Computed values

Formula & Case & Theory & Remark & Binding energy to a neighbouring Ta vacancy (positive if they attract) [eV] & Barrier to hop into a neighbouring Ta vacancy [eV] & Activation energy of the vacancy hop relative to Ta's own (barrier difference less binding) [eV] \\
\hline
Re on Ta's site in amorphous Ta4N5 & mean over sites & RPBE on r²SCAN geometries & not checked against measurements; a learned potential made the glass; sites were chosen for an easy hop of the host's atom & -0.23 & 1.41 & 0.40 \\